[PET-OMat-S+D3(BJ) (machine-learned potential)] rhombohedral PbCdTe2 in R3m, no. 160: shear modulus (VRH average) = 7.76 GPa, VRH-averaged elastic modulus E = 20.23 GPa, elastic stiffness coefficient c11 = 32.40 GPa, elastic stiffness coefficient c12 = 10.89 GPa, elastic stiffness coefficient c13 = 10.10 GPa, elastic stiffness coefficient c33 = 27.80 GPa
[r2SCAN] rhombohedral GaInO3 in R-3, no. 148: shear modulus (VRH average) = 80.87 GPa, VRH-averaged elastic modulus E = 214.0 GPa, elastic stiffness coefficient c11 = 344.9 GPa, elastic stiffness coefficient c12 = 168.7 GPa, elastic stiffness coefficient c13 = 126.6 GPa, elastic stiffness coefficient c33 = 296.7 GPa